DFT results

Compound & Space group & Method & Theoretical smallest direct gap [eV] & Theoretical band gap with SOC [eV] \\
\hline
Cs$_{4}$GeSe$_{4}$ & P4$_{2}$/nmc, tetragonal & HSE & 2.95 & 2.88 \\